First-principles data

Sc3Pd2NiSn3 (#157), Sb-for-Sn substitution (SbSn), 1 of 9 replaced by r²SCAN -> density of states within about 0.4 eV of the Fermi level 0.369 states/eV per atom
CoPtNiAl (#8) by r2SCAN+rVV10 -> density of states within about 0.4 eV of the Fermi level 0.779 states/eV per atom, spin polarisation near the Fermi level -44.59 %, largest spin moment on one atom 1.733 μB